Calculated properties

Calculations on tricarbonyl(2,3-dimethylbutadiene)ruthenium adsorbed on a full inhibitor layer of bis(dimethylamino)dimethylsilane (bound by SiMe2(NMe2)2 + H* → SiC4H12N* + C2H7N; 2.1 per nm²) on a-SiO2 (4.1 OH/nm²) (lateral cell area: 1.45 nm²) with HSE06-D3(BJ)//r2SCAN+rVV10 (remark: not checked against measurements; one patch of a glass that a learned potential made; the slab has a lower form) yield a molecular adsorption energy (negative if bound) of -0.77 eV.